Simulation summary

Task: estimate the HSE06 result for NaLiMg3S4 (P3m1).
Answer: theoretical band-gap energy 3.94 eV

Q: What does HSE06 give for Cu2ZnMn(AsO4)2 (C2/m)?
A: The theoretical band-gap energy is 1.64 eV.

Q: What does r²SCAN+rVV10 give for TlCaCd4O(OH)6F5 (Pm)?
A: The theoretical band-gap energy is 2.13 eV.

Task: estimate the HSE06 result for BaV2O2F8 (P-1).
Answer: theoretical band-gap energy 5.63 eV

Q: What does r²SCAN give for Cu2TiO4 (P1)?
A: The theoretical band-gap energy is 0.74 eV.

Q: What does r²SCAN give for Sc2GaN3 (R3m)?
A: The theoretical band-gap energy is 2.39 eV.

Task: estimate the r²SCAN result for MgZnBeO3 (Cmc21).
Answer: theoretical band-gap energy 2.63 eV

Task: estimate the r²SCAN result for Hf2ZrNi9 (R-3m).
Answer: theoretical band-gap energy 0.00 eV

Q: What does r²SCAN give for Mn6MoO12 (R-3)?
A: The theoretical band-gap energy is 0.67 eV.

Q: What does r²SCAN+U+rVV10 give for TiO2 (P-31m)?
A: The theoretical band-gap energy is 2.44 eV.
Measurements on TiO2 (phase not stated) find a band gap of 3.2 eV (bulk).

Q: What does r²SCAN give for Mn2Ni3Si3 (Pm)?
A: The theoretical band-gap energy is 0.00 eV.

Task: estimate the HSE06 result for Sc2GaTiO6 (R-3).
Answer: theoretical band-gap energy 4.28 eV